Calculated properties

With DFT (r2SCAN), we obtain for BaLa2F8 (C2/m) an energy offset between the first and second valence bands of 0.02 eV.